With hybrid DFT (HSE06), we obtain for Na4TeO5 (No. 79) (on the lattice of Ag4TeO5) a computed smallest direct gap of 3.562 eV.

Calculations on Sn3Pb3STe5 (No. 8) with hybrid DFT (HSE06) yield a computed smallest direct gap of 0.582 eV.